Simulation summary

[r2SCAN] zinc oxide (R3m): unit cell dimension a = 3.231 Å, c-axis lattice parameter = 39.17 Å, density ρ = 5.723 g cm⁻³, mean nearest-neighbour (NN) spacing = 1.971 Å; vs experiment: ZnO (P63mc): density 5.61 g/cm³ (theoretical density)
[PBEsol] cadmium gallium bismuth oxide CdGa₄Bi₄O (R3m) (remark: without LO-TO splitting): top zone-centre optical mode = 571 1/cm
[r2SCAN] magnesium cadmium mercury sulfide MgCdHg₃S₅ (R3m), -3% biaxial strain in the (10-10) plane: lowest optical-branch frequency at the BZ center (negative for an imaginary mode) = 15.72 1/cm
[RPA@r²SCAN] calcium nickel arsenide CaNi₂As₂ (I4/mmm): ΔE_f = -0.65 eV atom⁻¹
[MACE-MPA-0 (machine-learned potential)] TiRhCu₂ intermetallic (I4/mmm): lowest optical-branch frequency at the BZ center (negative for an imaginary mode) = 152.4 1/cm
[r2SCAN] GdSbO₄ (P2/c) (remark: without LO-TO splitting): top zone-centre optical mode = 736 1/cm
[PBEsol] Ti2FeIr2PdAl2 (P-4m2), -1% biaxial strain in the (001) plane: DOS within ~0.2 eV of E_F = 0.461 states/eV per atom, DOS spin polarization near E_F = 13.08 %, largest local spin magnetic moment μ_spin = 0.653 μB, strain energy E_s = 1.222 meV/atom, average in-plane stress (tensile positive) = -1.277 GPa
[AM05] Ga₂CO (P-4m2): V/N = 12.1 Å3/atom
[LDA] cadmium mercury oxide CdHg₃O₄ (Pm), +1% biaxial strain in the (010) plane: V/N = 14.9 Å3/atom
[PBEsol] calcium zirconium nitride CaZrN₂ (R-3m), at 3 GPa: lowest optical-branch frequency at the BZ center (negative for an imaginary mode) = 155.6 1/cm, directionally averaged lattice thermal conductivity κ_L at 300 K = 16.70 W m-1 K-1, phonon thermal conductivity perpendicular to the c-axis at 300 K = 19.09 W m-1 K-1, c-axis lattice thermal conductivity at 300 K = 11.92 W m-1 K-1, orientation-averaged phonon thermal conductivity at 300 K for isotopically pure material = 17.29 W m-1 K-1
[mBEEF] MgCaSrAsP (Cmc2₁): ΔE_f = -1.22 eV atom⁻¹
[HSE06] lanthanum platinum germanide LaPtGe₃ (I4mm) (remark: doubtful: it includes the strain energy of another functional's geometry): ΔE_f = -0.85 eV atom⁻¹
[PET-MAD-S 1.6 (machine-learned potential)] beryllium zinc selenide BeZnSe₂ (P3m1), -1.5% uniaxial strain along [0001]: strain energy E_s = 2.007 meV/atom, σ_uniaxial (tensile > 0) = -2.152 GPa
[MS-B86bl] HfNi2Si2 (I4/mmm): DOS within ~0.2 eV of E_F = 0.505 states/eV per atom
[rVV10] lead bromide PbBr₃ (C2/m), +1.12% shear strain between [100] and [010]: lowest optical-branch frequency at the BZ center (negative for an imaginary mode) = 25.77 1/cm
[PBEsol] Cd₃HgS₃Se (R3m): V/N = 25.7 Å3/atom
[r²SCAN+D3(BJ)] Ga₂TeS (P6₃mc), at 3 GPa: lowest optical-branch frequency at the BZ center (negative for an imaginary mode) = 26.78 1/cm
[r2SCAN] Ca2Ta2O7 (Fd-3m), at 7.5 GPa (remark: doubtful: two programs disagree under PBEsol): ε_s = 47.0; vs experiment: Ca2Ta2O7 (monoclinic weberite polytype) at ambient pressure: static permittivity 22.6 (ceramic, microwave frequency, corrected for porosity)
[r2SCAN] Cd2C3 (C2/m): calculated energy band gap = 0.42 eV
[WC] Cs2ZnCl2Br2 (I4/mmm): V/N = 32.5 Å3/atom
[SevenNet-0 (machine-learned potential)] Ag3NbSe2Te2 (Cmm2): lowest optical-branch frequency at the BZ center (negative for an imaginary mode) = 23.71 1/cm
[r2SCAN] SrZnOTe (P63mc), +1.5% biaxial strain in the (10-10) plane: c-axis lattice parameter = 12.56 Å, density ρ = 5.149 g cm⁻³, mean nearest-neighbour (NN) spacing = 2.234 Å, shortest Sr–X distance (X in the first shell) = 2.480 Å, maximum distance from Sr to its first-shell neighbors = 2.497 Å, ε_⊥ (normal to the (10-10) plane) = -1.031 %
[HSE06+D3] magnesium aluminum selenide MgAl₂Se₄ (R-3m): V/N = 24.1 Å3/atom
[PET-OMat-S (machine-learned potential)] LuTiAl6 (P-6m2): lowest optical-branch frequency at the BZ center (negative for an imaginary mode) = 132.1 1/cm